Calculated properties

According to DFT (r2SCAN), ordered Sr0.5Ca0.5F in R-3m has a lattice parameter along the a axis of 4.140 Å and a cell parameter along the c axis of 18.62 Å.
According to r²SCAN+D3(BJ), a hafnium substitutional on lutetium in M-type LuTaO4 (site fraction 1/4) (remark: doubtful: differences from other cells or methods may come from unequal k-meshes, smearings or other settings) has a max. atomic spin moment m_s of 0.367 Bohr magnetons.
According to DFT (r2SCAN), FePd3 in P63/mmc has a lattice parameter along the a axis of 5.498 Å and a cell parameter along the c axis of 4.399 Å.
According to hybrid DFT (HSE06), Mo substituting for Ti (next to 4 Ga and 8 Ti) in Ti2Ga in Cmcm (1 in 24) has a substitutional energy of -0.10 eV.
According to optB88-vdW, Ti2Cu in Fmmm has an electronic density of states near the Fermi level (within about 0.4 eV) of 0.835 states/eV per atom.
According to hybrid DFT (HSE06), a neutral Sb interstitial in Y6Bi2Sb3Te in C2/m (36-atom cell) has an electronic density of states near the Fermi level (within about 0.4 eV) of 0.206 states/eV per atom.
According to TM, the (010) surface of CdHg4SeTe4 in Imm2 (6.8 Å film) has an IP of 4.94 eV.
According to DFT (r2SCAN), Si6GeSn5 in Cm has a lattice parameter along the a axis of 11.63 Å, a unit cell dimension b of 4.142 Å and a cell parameter along the c axis of 13.94 Å.
At the HSEsol level, a (100) surface slab of K2MgGeSe4 (approximately 12 Å thick, indexed in the ordered unit cell, with Te on the outermost Se sites) shows a computed E_g (direct) of 2.504 eV.
According to rev-vdW-DF2, an indium substitutional on gallium in Mn2Ir2Co2GaSi in P-4m2 (site fraction 1/4) has an electronic density of states near the Fermi level (within about 0.4 eV) of 0.436 states/eV per atom, a spin polarization near E_F of 69.37 %, a net spin magnetization integrated over the cell of 36.02 Bohr magnetons and a max. atomic spin moment m_s of 3.290 Bohr magnetons.
According to r²SCAN+D3(BJ)-ATM, a two-dimensional crystal of InGeS3 in C2/m (1 monolayer) has a computed E_gap of 1.22 eV.
At the DFT (LDA) level, Li3WO3F3 in R3 (remark: doubtful) shows a directional harmonic mean hole mass ⟨1/m_h*⟩⁻¹ of 3.149 m0.